Computed values

According to DFT (PBE), TaVN2 [P-6m2] has a formation enthalpy of -1.11 eV/atom. At the SevenNet-l3i5 (machine-learned potential) level, BaSrInTaO6 [F-43m] shows a shear modulus (VRH average) of 37.73 GPa, a modulus of elasticity (Hill average) of 104.1 GPa, an elastic stiffness constant C11 of 253.7 GPa, an elastic stiffness constant C12 of 89.12 GPa and an elastic stiffness constant C44 of 21.02 GPa. According to PBE+D3(BJ), WMoS4 [P-3m1] ((0001) in-plane biaxial strain of +1.5%) has an a of 3.198 Å, a c of 24.07 Å, a density of 6.356 g/cm3, a mean nearest-neighbor separation of 2.414 Å, a shortest W–X distance (X in the first shell) of 2.417 Å and a maximum distance from W to its first-shell neighbors of 2.417 Å. According to PBE+D3(BJ), AuGaSeTe [P-3m1] has a formation enthalpy of -0.12 eV/atom. At the DFT-LDA level, HfWCSi [R3m] ((0001) in-plane biaxial strain of -2%) shows a mean density of states in a window of roughly ±0.2 eV centred on E_F of 0.564 states/eV per atom and an average band velocity magnitude at E_F of 4.039 10⁵ m/s. At the DFT (PBEsol) level, beta-quartz silica ((10-10) in-plane biaxial strain of +1.2%) shows a c of 5.655 Å, a density of 2.346 g/cm3, a mean nearest-neighbor separation of 1.629 Å, a shortest Si–X distance (X in the first shell) of 1.628 Å, a maximum distance from Si to its first-shell neighbors of 1.633 Å and an out-of-plane strain normal to (10-10) of -1.272 %. Experimentally, unstrained SiO2 (β-quartz, P6222) has a = 5.01, c = 5.446 Å and a density of 2.53 g/cm³. According to PBE+D3(BJ), Ge2S3Se [P3m1] has a density of 4.428 g/cm3, a mean nearest-neighbor separation of 2.446 Å, an a of 3.462 Å, a c of 11.58 Å and a Ge-site bond length averaged over the 6 nearest neighbours of 2.454 Å. According to DFT (PBEsol), La2Hf2O7 (lanthanum hafnate) [Cmc2_1] has a density of 7.901 g/cm3, a mean nearest-neighbor separation of 2.103 Å, an a of 4.046 Å, a unit cell dimension b of 27.20 Å, a c of 5.705 Å and an average distance from the Hf site to its first coordination shell of 2.055 Å. Experiment gives La2Hf2O7 (pyrochlore, Fd-3m) a density of 7.84 g/cm³. According to DFT (PBE), PtPdAuIn [Pmm2] ((001) in-plane biaxial strain of -1%) has a maximum distance from Pd to its first-shell neighbors of 3.051 Å and an out-of-plane strain normal to (001) of 1.174 %. At the DFT-LDA level, Pb3Si4C3Ge4 [R3m] (in the unit cell of Sn3Si4C3Ge4) shows a mean density of states in a window of roughly ±0.4 eV centred on E_F of 0.293 states/eV per atom. At the SCAN level, BiGaO3 [C2/m] shows a calculated smallest valence-to-conduction band gap at the same k-point of 2.005 eV. According to PBE+U, Te2V2O9 [Fdd2] has a calculated E_g sampled on the k-grid (possibly larger than the full-zone gap, set to 0 when less than 0.1 eV) of 2.38 eV. At the DFT (PBEsol) level, HfZrVS6 [P3m1] shows a net spin moment of 0.18 μB per atom. At the PET-OMat-S (machine-learned potential) level, Mn2RhCoGe2 [P-6m2] shows a formation enthalpy of -0.25 eV/atom. According to HSE06 hybrid DFT, a sheet of MnBi2Te4 has a calculated electronic band gap of 1.35 eV. According to DFT (PBE), NaBe2Ge2 [P4/nmm] has a formation enthalpy of 0.07 eV/atom.